CoAl in Pm-3m, interstitial P, under 1 bar each of PH3 and H2, if no compound forms by r²SCAN (remark: not checked against measurements; run without spin, though r2SCAN would give the crystal moments; the small cell strains the interstitial, raising its energy) -> log₁₀ solubility of P (P/host atomic ratio) at 100 °C -83.7, log₁₀ solubility of P (P/host atomic ratio) at 400 °C -45.8, log₁₀ solubility of P (P/host atomic ratio) at 800 °C -28.1